Simulation summary

## (10-14) CoCl<sub>2</sub>, reaction Co* + 2 Cl* + C2H6(g) → Co vacancy + CoCl(C2H5)(g) + HCl(g) at a top Co atom (originally bonded to 5 Cl), A = 1.49 nm² per surface cell
RPBE//r²SCAN+rVV10 results
remark: r2SCAN+rVV10 missed its lab check on which materials etch; another spin state is close in energy
overall reaction energy per atom removed: 2.75 eV